{"formula": "GeSi4C", "sg": "P3m1", "case": "Sb substituting for Ge, 1 in 4", "xc": "r2SCAN", "substitution energy [eV]": 0.69}
{"formula": "titanium aluminide (TiAl)", "sg": "Pmmm", "case": "(110) face, 4.7 Å film", "xc": "LDA", "density of states N(E) averaged over approximately EF ± 0.2 eV [states/eV per atom]": 1.308}